Simulation summary

compound & space group & case & functional & magnetization M [Bohr magnetons per atom] & measured \\
\hline
rhombohedral strontium chromium aluminum oxide (Sr₃CrAlO₆) & R3̄c & - & PBE+U & 0.0 & - \\
monoclinic dichromium pentafluoride (Cr₂F₅) & C2/c & under uniaxial strain of -2.25% in the [010] direction, other dimensions fixed & PBE & 1.0 & - \\
FeMnCoNi & Pmmm & - & PBE & 2.2 & FeMnCoNi (fcc, Fm-3m): saturation moment per atom 0.19 μB (as-cast, not at 0 K) \\
monoclinic bismuth vanadium sulfide (BiVS₄) & P2/m & ε_biax = +1% in the (100) plane & PBE+D3(BJ) & 0.0 & - \\